Calculated properties

Q: What does HSE06 give for BeHg3Se4 (I-42m)?
A: The birefringence at 193 nm on HSE06's bands is 0.056 and the refractive index at 193 nm on HSE06's bands is 2.20.

Q: What does HSE06 give for V3Ca2O8 (C2/m)?
A: The birefringence at 193 nm on HSE06's bands is 0.219 and the refractive index at 193 nm on HSE06's bands is 2.17.

Q: What does HSE06 give for La3YO6 (Ia-3)?
A: The birefringence at 193 nm on HSE06's bands is 0.000 and the refractive index at 193 nm on HSE06's bands is 2.45.

Task: estimate the HSE06 result for antiperovskite Sr3SbN (Pm-3m).
Answer: birefringence at 193 nm on HSE06's bands 0.000 and refractive index at 193 nm on HSE06's bands 0.87

Task: estimate the HSE06 result for CoSmSrO4 (I4mm).
Answer: birefringence at 193 nm on HSE06's bands 0.469 and refractive index at 193 nm on HSE06's bands 2.47